Computed values

ωB97X-D3(BJ) run on gaseous V(SiMe3)Cl3, name: trichloro(trimethylsilyl)vanadium finished: θ_max(Cl–V–Si) = 95 deg